Calculated properties

rev-vdW-DF2 run on Al(CH3CH(CH2)CH3)(acac) adsorbed on Al/Ir-terminated IrAl(110), acac: acetylacetonate finished: smallest bond length between Al of the adsorbate and Ir of the surface = 2.51 Å, shortest Al_ads–Al_surf distance = 2.75 Å, smallest bond length between C of the adsorbate and Ir of the surface = 2.21 Å, smallest bond length between O of the adsorbate and Al of the surface = 1.86 Å, d_Al–C of the adsorbed species = 1.97 Å, d_max(C-C) within the adsorbate = 1.54 Å
rev-vdW-DF2 run on AlH2(Me-amd) adsorbed on the Ir(111) surface, Me-amd: N,N'-dimethylacetamidinate (remark: a bond is so stretched that an adsorbate may be little more than its pieces) finished: smallest bond length between Al of the adsorbate and Ir of the surface = 2.50 Å, smallest bond length between H of the adsorbate and Ir of the surface = 1.62 Å, longest intra-adsorbate Al-N bond length = 1.94 Å, longest intra-adsorbate C-N bond length = 1.44 Å, d_Al–C of the adsorbed species = 2.36 Å, adsorbate C–C bond length = 1.49 Å